Computed values

Q: What does PBEsol give for a (10-10) slab of hafnium tin carbide MAX phase?
A: The E_vac − EF is 3.8 eV.

Task: estimate the r2SCAN+rVV10 result for the (211) surface of AgTe3 (Im-3m).
Answer: E_vac − EF 4.8 eV

Task: estimate the r²SCAN result for the (10-10) surface of Zr6CoAs2 (P-62m) (no spin).
Answer: E_vac − EF 3.8 eV

Q: What does r²SCAN give for a (30-2) slab of Hf₃Zr₂Si₄ (P2₁/c)?
A: The E_vac − EF is 3.9 eV.

Task: estimate the r²SCAN result for a (111) slab of ThNi₂Sn₂ (P4/nmm) (spin-unpolarized).
Answer: E_vac − EF 4.0 eV

Task: estimate the r²SCAN result for a (10-17) slab of Sc₅AsSe₄ (R-3m).
Answer: E_vac − EF 2.9 eV

Task: estimate the r²SCAN result for the (112) surface of Fe3Co2 (I4/mmm).
Answer: E_vac − EF 4.3 eV

Q: What does r²SCAN give for a (511) slab of Ca₃Au₃In (Pnma)?
A: The E_vac − EF is 3.3 eV.